DFT results

The reaction B(CH3)3(g) → B(CH3)2* + CH3* (dissociative adsorption; the two halves go to the two atoms of one dimer) at whichever two nearby dimer atoms give the lowest path (bare Ge and bare Ge) on clean Ge(001)-2x1 (2.56 nm² surface cell) was studied in r²SCAN+rVV10, where its d(B–Ge) at the TS (bond formed) equals 2.30 angstrom, its d(C–Ge) at the TS (bond formed) equals 2.17 angstrom, its d(B–C) at the TS (bond cleaved) equals 1.94 angstrom and its lower bound on the magnitude of the imaginary frequency at the transition state equals 270 1/cm.